Calculated properties

We ran HSE06 on Au2GeF8 (P-1, #2) and found that its calculated VBM–CBM gap is 2.98 eV.

When Pu2ZnGa3 (P6_3/mmc, #194) is calculated with r2SCAN, the calculated VBM–CBM gap is 0.00 eV.